Simulation summary

Q: What does anisotropic Eliashberg theory in PBEsol give for TaRu$_3$H in Pm$\bar{3}$m?
A: The superconducting transition temperature from anisotropic Eliashberg theory is 4.4 K.